{"formula": "ruthenium diselenide", "sg": "Pa3̄", "case": "Se-site Br (Br_Se), growth conditions giving the lowest defect formation energy", "xc": "r2SCAN with HSE06 band edges", "formation energy with Fermi level in mid gap [eV]": 0.93}
{"formula": "type-II clathrate germanium", "case": "substitutional Al (Al_Ge), 96g (0.07, 0.07, 0.37), in the defect's most favourable growth limit", "xc": "r2SCAN with HSE06 band edges", "formation energy with Fermi level in mid gap [eV]": 0.69}